Simulation summary

N12 run on Ta2Nb4FeIr [Pm, No. 6] finished: DOS near EF (about ±0.2 eV) = 0.689 states/eV per atom
AM05 run on CsKLaBiSe4 [P2/m, No. 10] (remark: doubtful) finished: reciprocal of the direction-averaged inverse hole effective mass = 0.754 m₀